Computed values

β-gallium sesquioxide (C2/m, No. 12), Ti_Ga-H_i associate, charge +1, spin 1/2, on the Ga site with 6 O at a mean 2.00 Å, about C1 symmetry, nucleus: Ti with 6 O at 1.95 to 2.21 Å, part of the defect and with the most spin; DD-PBE0 on HSE06 geometries (remark: transition-metal guests' couplings missed their lab check; the orbital term is left out, and may be large); ⁴⁷Ti anisotropic hyperfine coupling b (A∥ = a + 2b): 17.9 MHz